Task: estimate the r2SCAN+rVV10 result for AgGaNb2S5 [Pm].
Answer: magnetization M 0.0 μB per atom

Q: What does r2SCAN+rVV10 give for Bi2RuO5(O2) [P-1]?
A: The magnetization M is 0.1 μB per atom.

Q: What does r2SCAN meta-GGA give for Cu2C [P21/m]?
A: The magnetization M is 0.0 μB per atom.

Q: What does r2SCAN meta-GGA give for SiAs2Se5 [P-1]?
A: The magnetization M is 0.0 μB per atom.

Q: What does rev-vdW-DF2 give for Bi4As2Se3 [P-3m1]?
A: The magnetization M is 0.0 μB per atom.

Q: What does r2SCAN meta-GGA give for NbMoSn2 [I4/mmm]?
A: The magnetization M is 0.0 μB per atom.

Task: estimate the r2SCAN meta-GGA result for RbLi(NO3)2 [P21].
Answer: magnetization M 0.0 μB per atom

Q: What does r2SCAN+U give for AlVBO4 [Pnma]?
A: The magnetization M is 0.0 μB per atom.

Q: What does r2SCAN+U give for BaCuO2 [Cmcm]?
A: The magnetization M is 0.0 μB per atom.

Q: What does r2SCAN meta-GGA give for Ti5CrB9 [Cmcm]?
A: The magnetization M is 0.0 μB per atom.

Q: What does HSE06 hybrid DFT give for RbNaCoMnSe3 [C2/m]?
A: The magnetization M is 0.0 μB per atom.

Q: What does r2SCAN+D4 give for Hf2V [P-3m1]?
A: The magnetization M is 0.8 μB per atom.